DFT results

Compound & Symmetry & Theory & Remark & Result \\
\hline
monoclinic Fe1 Mn1 Ni2 & C2 & DFT-PBEsol & doubtful & mean distance from Fe to its 12 nearest neighbours 2.473 Å; mean distance from Mn to its 12 nearest neighbours 2.475 Å \\
monoclinic Fe6 Pd1 & C2/m & DFT-PBEsol & - & mean distance from Fe to its 12 nearest neighbours 2.588 Å \\